Calculated properties

When tetragonal Au-Ag-In compound Au3AgIn5 (space group I-4m2) is calculated with WC, the N(E) within ~0.2 eV of E_F is 0.336 states/eV per atom. When the (100) face of tetragonal Zr2MoGe2 (zirconium molybdenum germanide) (space group P4/mbm) (6.8 Å film) is calculated with r2SCAN+SOC, the N(E) within ~0.2 eV of E_F is 0.949 states/eV per atom. When an orthorhombic NbHf3CN2(100) slab (space group Imm2) (11.1 Å film) is calculated with v2-sregTM, the N(E) within ~0.2 eV of E_F is 0.497 states/eV per atom. When rhombohedral Ru-Co compound Ru5Co (space group R32) is calculated with DFT-r2SCAN, the N(E) within ~0.2 eV of E_F is 0.959 states/eV per atom. When the (010) face of orthorhombic ZrCoGe (zirconium cobalt germanide) (space group Pnma) (5.8 Å film) is calculated with DFT-PBEsol, the N(E) within ~0.2 eV of E_F is 0.753 states/eV per atom. We ran DFT (LDA) on a tetragonal Fe-Zn compound FeZn2(110) slab (space group I4/mmm) (3.6 Å film) and found that its N(E) within ~0.2 eV of E_F is 0.451 states/eV per atom and its largest on-site spin moment is 2.616 Bohr magnetons. When the (001) face of cubic NiBiSe (nickel bismuth selenide) (space group P2_13) (9.2 Å film) is calculated with r2SCAN+rVV10, the N(E) within ~0.2 eV of E_F is 0.503 states/eV per atom. When an orthorhombic Sr-Ca-Au-Zn compound SrCaAuZn(010) slab (space group Amm2) (8.6 Å film) is calculated with PBEsol+D3, the N(E) within ~0.2 eV of E_F is 0.672 states/eV per atom.